Computed values

[r2SCAN] Li4Hg (space group I4/m): unscreened Drude plasma frequency ħω_p = 6.17 eV, minimum unscreened plasma energy over polarizations = 6.05 eV, lowest plasmon energy ħω_pl = 7.28 eV, localised surface plasmon Q factor (−ε_1/ε_2) for 633 nm light = 2.7, solar absorptance of an opaque sample = 20 %, luminous transmittance of a 10 nm thick film = 54 %
[r2SCAN] Zr5SbAs2 (space group I4/mcm): unscreened Drude plasma frequency ħω_p = 2.14 eV, minimum unscreened plasma energy over polarizations = 1.96 eV, lowest plasmon energy ħω_pl = 17.99 eV, localised surface plasmon Q factor (−ε_1/ε_2) for 633 nm light = 0.07, solar absorptance of an opaque sample = 46 %, luminous transmittance of a 10 nm thick film = 30 %
[r2SCAN] Pt4Cu3Zn (space group I4/mmm): unscreened Drude plasma frequency ħω_p = 5.75 eV, minimum unscreened plasma energy over polarizations = 5.49 eV, localised surface plasmon Q factor (−ε_1/ε_2) for 633 nm light = 0.65, solar absorptance of an opaque sample = 32 %, luminous transmittance of a 10 nm thick film = 30 %, energy width ΔE of the hyperbolic window = 0.00 eV
[r2SCAN+rVV10] SrLaCu2Sb2 (space group P-3m1): unscreened Drude plasma frequency ħω_p = 2.41 eV, minimum unscreened plasma energy over polarizations = 0.99 eV, lowest plasmon energy ħω_pl = 12.65 eV, solar absorptance of an opaque sample = 59 %, luminous transmittance of a 10 nm thick film = 25 %, energy width ΔE of the hyperbolic window = 0.21 eV
[r2SCAN] WCr2Al (space group Fm-3m): unscreened Drude plasma frequency ħω_p = 1.73 eV, lowest plasmon energy ħω_pl = 21.79 eV, solar absorptance of an opaque sample = 48 %, luminous transmittance of a 10 nm thick film = 19 %, ⟨ε_2^inter⟩ (800–2500 nm) = 24
[r2SCAN] HfSnS2 (space group R-3m): unscreened Drude plasma frequency ħω_p = 5.29 eV, minimum unscreened plasma energy over polarizations = 3.61 eV, lowest plasmon energy ħω_pl = 2.58 eV, width of the transparent window on the high-energy side of the plasmon = 0.00 eV, localised surface plasmon Q factor (−ε_1/ε_2) for 633 nm light = 0.37, solar absorptance of an opaque sample = 46 %
[r2SCAN] TaMn2FeC (space group P4/mmm): unscreened Drude plasma frequency ħω_p = 3.07 eV, minimum unscreened plasma energy over polarizations = 2.73 eV, lowest plasmon energy ħω_pl = 12.72 eV, solar absorptance of an opaque sample = 47 %, luminous transmittance of a 10 nm thick film = 14 %, energy width ΔE of the hyperbolic window = 0.00 eV
[r2SCAN] Cu2InSn2 (space group C2/c): unscreened Drude plasma frequency ħω_p = 5.54 eV, minimum unscreened plasma energy over polarizations = 5.40 eV, lowest plasmon energy ħω_pl = 12.90 eV, localised surface plasmon Q factor (−ε_1/ε_2) for 633 nm light = 1.1, solar absorptance of an opaque sample = 20 %, luminous transmittance of a 10 nm thick film = 14 %
[r2SCAN] CaYCuSi3 (space group Fmmm): unscreened Drude plasma frequency ħω_p = 3.16 eV, minimum unscreened plasma energy over polarizations = 2.47 eV, lowest plasmon energy ħω_pl = 14.88 eV, solar absorptance of an opaque sample = 54 %, luminous transmittance of a 10 nm thick film = 23 %, energy width ΔE of the hyperbolic window = 0.00 eV
[r2SCAN] YNiP (space group P63/mmc): unscreened Drude plasma frequency ħω_p = 3.68 eV, minimum unscreened plasma energy over polarizations = 3.01 eV, lowest plasmon energy ħω_pl = 17.35 eV, localised surface plasmon Q factor (−ε_1/ε_2) for 633 nm light = 0.10, solar absorptance of an opaque sample = 54 %, luminous transmittance of a 10 nm thick film = 45 %
[r2SCAN] La2Ag3Ga (space group Pmm2): unscreened Drude plasma frequency ħω_p = 3.53 eV, minimum unscreened plasma energy over polarizations = 3.04 eV, lowest plasmon energy ħω_pl = 10.99 eV, localised surface plasmon Q factor (−ε_1/ε_2) for 633 nm light = 0.50, solar absorptance of an opaque sample = 37 %, luminous transmittance of a 10 nm thick film = 34 %
[r2SCAN] La2Pd4Sb3As (space group P-4m2): unscreened Drude plasma frequency ħω_p = 3.76 eV, minimum unscreened plasma energy over polarizations = 2.65 eV, lowest plasmon energy ħω_pl = 11.89 eV, solar absorptance of an opaque sample = 45 %, luminous transmittance of a 10 nm thick film = 29 %, energy width ΔE of the hyperbolic window = 0.00 eV